First-principles data

According to BLYP, Sr2Si5N8 (Pmn2_1) has a formation energy of -1.10 eV/atom.